First-principles data

BiInRb2IBr5 (space group P1) (at the lattice parameters of K2InBiIBr5) was studied in optB88-vdW, where its theoretical band gap equals 0.98 eV.